crystal & symmetry & case & functional & remark & electron affinity [eV] & experimental value \\
\hline
Al₂Ag₂Te₃Se (110) surface & C2 & terminated by Te over Al, Te and Al, from the bulk band edges & HSE & - & 3.82 & - \\
MgCu₂GeTe₄ (110) surface & I4̄2m & terminated by Te over 2 Cu, from the bulk band edges & HSE & - & 4.86 & - \\
AlIn₃Sb₄ (001) surface & I4̄2m & terminated by a half layer of In over 2 Sb, from the bulk band edges & r²SCAN+rVV10 & - & 3.98 & - \\
Mg₂SmH₇ (101) surface & P4₁2₁2 & terminated by H (out of Mg₂H₃) over MgH (out of Mg₂H₃), Mg, a half layer of H and H, from the bulk band edges & HSE & 4f levels left out & 2.00 & - \\
ZnAlPS & R3m & (11-20) surface, ending in ZnAlPS over ZnAlPS, from the bulk band edges & r²SCAN & - & 3.46 & - \\
nickel niobate (NiNb₂O₆) & Pbcn & (100) surface plane, terminated by O over Nb, from the bulk band edges & HSE & - & 6.84 & - \\
nickel molybdate (NiMoO₄) & Cmcm & (011) surface plane, terminated by 3 O over O, from the bulk band edges & HSE & - & 4.23 & - \\
Sn₂Tl₂S₃ (100) surface & C2/c & terminated by S over TlSn, from the bulk band edges & r²SCAN+rVV10 & - & 3.89 & - \\
MnSrSbF (100) surface & P4/nmm & terminated by MnSrSbF over MnSrSbF, from the bulk band edges & HSE & - & 2.46 & - \\
SnMgCaO₄ (110) surface & Imma & terminated by a half layer of Ca over 2 O, from the bulk band edges & r²SCAN & - & 2.53 & - \\
Ge₂Se₃S (401̄) surface & Cm & terminated by Se over S, from the bulk band edges & HSE & - & 4.51 & - \\
HfTi2Pd4Sb4 & I-42m & (101) surface, ending in Sb over Pd, from the bulk band edges & HSE & - & 4.03 & - \\
tricadmium silicate (Cd₃SiO₅) & P4/nmm & (101) surface plane, terminated by a half layer of Cd over 2 O, from the bulk band edges & HSE & - & 4.41 & - \\
Bi₂BaB₄O₁₀ (102̄) surface & P2₁/c & terminated by O over B, from the bulk band edges & HSE & - & 1.57 & - \\
Ta₄Sr₅O₁₅ (101̄0) surface & P3̄c1 & terminated by O over Sr₂TaO₂, from the bulk band edges & HSE & - & 1.80 & - \\
SnCoF₆ (101̄4) surface & R3̄ & terminated by a half layer of F over a half layer of F and CoSnF₂, from the bulk band edges & r²SCAN+U & - & 5.64 & - \\
Sm₃NaSiS₇ (112̄0) surface & P6₃ & terminated by a half layer of Na₂Si₂S₂ over 2 S, from the bulk band edges & r²SCAN & 4f levels left out & 3.46 & - \\
Nb₆Mn₃O₁₁ (101̄0) surface & P3̄m1 & terminated by a half layer of O over MnO, from the bulk band edges & r²SCAN+U & - & 3.46 & - \\
GaNi₂SbO₆ (112̄0) surface & R3 & terminated by O over O and O, from the bulk band edges & HSE & - & 5.39 & - \\
SiO2 & P21/c & (100) surface, ending in O over Si, from the bulk band edges & HSE & - & 3.18 & SiO2 (amorphous): electron affinity 0.9 eV (298 K) \\
NiV₂O₆·4H₂O (001) surface & C2/c & terminated by H over O (out of VO₂H₂), O, VOH₂ (out of VO₂H₂) and 2 O, from the bulk band edges & HSE & - & 4.31 & - \\
SrGa2B2O7 & Cmcm & (110) surface, ending in O over GaO2, from the bulk band edges & r²SCAN & - & 2.19 & - \\
Zn₅SeS₄ (001) surface & I4̄m2 & terminated by a half layer of Zn over S, Zn, S, Zn, S, Zn and Se, from the bulk band edges & r²SCAN & - & 3.29 & - \\
GaCsTe₂ (110) surface & C2/c & terminated by GaTe₂ over CsTe, from the bulk band edges & r²SCAN+rVV10 & - & 2.89 & - \\
Bi6ZnO8(SO4)2 & C2 & (100) surface, ending in O over O, from the bulk band edges & r²SCAN & - & 2.58 & - \\
Nb₄Li₂O₁₁ (010) surface & C2/m & terminated by Nb4Li2O11 over Nb4Li2O11, from the bulk band edges & r²SCAN+rVV10 & - & 4.13 & - \\
rutile zinc difluoride (101) surface & P4₂/mnm & terminated by F over Zn, from the bulk band edges & HSE & - & 3.69 & - \\
GaInCu₂Te₂Se₂ (201̄) surface & C2 & terminated by Te over CuGa, from the bulk band edges & r²SCAN+rVV10 & - & 4.54 & - \\
YCu7O12 & Im-3 & (100) surface, ending in YCu3O4 over 2 O, from the bulk band edges & r²SCAN & - & 4.73 & - \\
ZnHgTe₂ (001) surface & I4̄2d & terminated by Zn (out of HgZn) over 2 Te, from the bulk band edges & r²SCAN+rVV10 & - & 4.46 & - \\
Ga₂Ag₂Te₃S (110) surface & C2 & terminated by S over Ga, from the bulk band edges & HSE & - & 4.34 & - \\
MgZnCoF6 & P-31c & (11-20) surface, ending in 3 F over MgZnCo, from the bulk band edges & r²SCAN+U & - & 3.64 & - \\